rev-vdW-DF2 gives CHCHCHCHCH(ads) on I-precovered Rh(111) with an I areal density of 3.0 × 10^14 cm⁻² (in-plane cell area 1.01 nm²) a shortest C–Rh bond length between adsorbate and surface of 2.01 Å and a longest carbon-carbon bond length in the adsorbate of 1.46 Å.